We ran r2SCAN+rVV10 on a rearranged form of hydroxylated hexagonal La2O3(0001), with OH, after adsorbing 0.8 HCl per nm² (1.20 nm² cell) (remark: from a provisional projection) and found that its initial mean ICOHP of intact O–La backbonds, surface O later bonded to 1 added H is -4.83 eV and its final-state average ICOHP of the unbroken back bonds to La of surface O atoms having 1 added H neighbors is -2.94 eV.